Compound & Symmetry & Theory & Result \\
\hline
Ba1 Mg1 S2 & #14 & r²SCAN+rVV10 & nearest neighbours (Mg–S) 2.47 Å; nearest neighbours (Ba–S) 3.13 Å \\
N2 O1 Zr2 & #12 & r²SCAN & nearest neighbours (Zr–O) 2.08 Å; nearest neighbours (Zr–N) 2.09 Å \\